First-principles data

Q: What does optB88-vdW//rev-vdW-DF2 give for the reaction Si2H6* → SiH3SiH2* + H* on Ru/Si-terminated CsCl-type RuSi(110) precovered with 13.4 O per nm² (0.97 nm² cell) (remark: the same calculation in rev-vdW-DF2 missed its lab check on clean surfaces' barriers; the surface itself rearranges; it may split as it lands; the layer has a lower arrangement that the search missed; the saddle has no imaginary mode on a rigid slab; may include a further rebuilding of the surface; DFT didn't follow the whole path)?
A: The activation barrier from the adsorbed reactant is 0.23 eV.

Q: What does DD-PBE0 on HSE06 geometries give for Ru at the Zn position in zinc monoxide (ZnO) (charge 0, spin 2, about Cs symmetry, nucleus: O with 4 Zn at 1.96 to 1.98 Å, 5.0 Å from the atom with the most spin, mean of 4 alike) (remark: the sign means little, as η is near 1)?
A: The quadrupole coupling eQVzz/h of ¹⁷O is 0.28 MHz.

Task: estimate the harmonic transition-state theory on optB88-vdW//rev-vdW-DF2 result for the reaction Ru(CH2CHCHCH2)(PhEt)* → Ru(CH2CHCHCH2)* + PhEt* on Ru(10-15) precovered with 5.9 NH per nm² (1.69 nm² cell, PhEt: ethylbenzene) (remark: the same calculation in rev-vdW-DF2 missed its lab check on clean surfaces' barriers; the layer rearranges into a higher form than its reference, and a lower one may exist; the barrier may be far too high, as the path may not begin at the reactant's lowest pose; the search may have missed a lower arrangement of the layer; may be too fast, as any rise to the separated fragments isn't counted).
Answer: log10 of the forward rate constant in s⁻¹ (200 °C) 4.8, log10 of the forward rate constant in s⁻¹ (300 °C) 6.2 and log10 of the forward rate constant in s⁻¹ (400 °C) 7.2

Task: estimate the optB88-vdW//rev-vdW-DF2 result for the reaction Cu(hfac)2* → Cu(hfac)* + hfac* on Al/Cu-terminated θ-CuAl2(101) (hfac: hexafluoroacetylacetonate) (remark: the same calculation in rev-vdW-DF2 missed its lab check; a bond is so stretched that an adsorbate may be little more than its pieces; the program warned about an electronic state; it probably has a faster way to split; no saddle was found on the path; further bonds break past the saddle; the top lies below the separated reactants or products).
Answer: energy of the proposed path's top above the adsorbed reactant -0.12 eV

Task: estimate the PBEsol on HSE06 geometries result for Ga at the Si position adjacent to H at an interstitial site in 4H-carborundum in P63mc (4H polytype, charge -1, spin 1/2, on the quasi-cubic site of Si, about Cs symmetry, nucleus: Si with 4 C at 1.88 to 1.89 Å, 3.97 Å from the atom with the most spin) (remark: this charge is never the stable one; the isotropic part lacks core polarization).
Answer: isotropic ²⁹Si hyperfine coupling a -30.6 MHz and axial ²⁹Si hyperfine coupling b (A∥ = a + 2b) -3.11 MHz

Q: What does HSE06 hybrid DFT give for a B substitutional adjacent to H at an interstitial site in diamond (carbon) (M_tot = 0 μ_B at q = 0, M_tot = 1 μ_B at q = -1) (remark: the pair isn't bound at some charges; one vibration describes it poorly; from an extrapolated curve; such values missed their lab check)?
A: The Huang Rhys factor (charge -1, from the geometry of charge 0) is 22.

Q: What does r²SCAN ΔSCF on r²SCAN+rVV10 geometries give for a C atom (bonded to 3 H and N) of intact adsorbed HNEtMe on Ir(111)-(2×2)-O (θ = 1/4, fcc sites) (θ = 0.98 nm⁻²) (remark: not checked against measurements)?
A: The core-level C 1s binding-energy shift (relative to C bonded to 3 H and N in gaseous HNEtMe, after adding the adsorbate-free surface's work function) is -0.43 eV, the initial-state part of the C 1s shift (relative to C bonded to 3 H and N in gaseous HNEtMe, after adding the adsorbate-free surface's work function) is 1.77 eV and the final-state (screening) part of the C 1s shift (relative to C bonded to 3 H and N in gaseous HNEtMe, after adding the adsorbate-free surface's work function) is -2.20 eV.

Task: estimate the r²SCAN+rVV10 with HSE06 band edges result for O at the Te position in alpha-germanium(II) telluride (using elemental reference phases for the atomic chemical potentials) (remark: not checked against measurements).
Answer: formation energy with Fermi level in mid gap -1.22 eV and most stable charge with Fermi level in mid gap -3 e